DFT results

compound & functional & remark & result \\
\hline
In diffusing along the Σ11 (113)[1$\bar{1}$0] STGB of fcc Ir & PBEsol & the same calculation in r2SCAN missed its lab check & activation enthalpy of diffusion in the [1$\bar{1}$0] direction, including any defect formation enthalpy 2.95 eV; activation enthalpy of diffusion in the [33$\bar{2}$] direction, including any defect formation enthalpy 3.95 eV; activation energy difference relative to bulk diffusion, along the easiest direction -1.32 eV; Q$_{gb}$,min − Q$_{bulk}$ + E$_{seg}$ -1.81 eV \\
grain boundary diffusion of As along the Σ5 (310)[001] symmetric tilt grain boundary in fcc Rh & r2SCAN & this method missed its lab check; may depend on the cell's width & activation enthalpy of diffusion in the [001] direction, including any defect formation enthalpy 1.57 eV; activation enthalpy of diffusion in the [1$\bar{3}$0] direction, including any defect formation enthalpy 2.05 eV; activation energy difference relative to bulk diffusion, along the easiest direction -1.17 eV; Q$_{gb}$,min − Q$_{bulk}$ + E$_{seg}$ -2.21 eV \\
Zr diffusion in bulk fcc Cu & r2SCAN & this method missed its lab check & E$_{a}$ (diffusion, incl. any defect formation) 1.56 eV \\
Ti diffusion along the symmetric tilt grain boundary of hcp Ru with boundary plane (11$\bar{2}$1) and tilt axis [1$\bar{1}$00] & r2SCAN & this method missed its lab check & activation enthalpy of diffusion in the [1$\bar{1}$00] direction, including any defect formation enthalpy 3.26 eV; activation enthalpy of diffusion in the [11$\bar{2}$$\bar{6}$] direction, including any defect formation enthalpy 3.28 eV; activation energy difference relative to bulk diffusion, along the easiest direction -1.80 eV; Q$_{gb}$,min − Q$_{bulk}$ + E$_{seg}$ -2.23 eV \\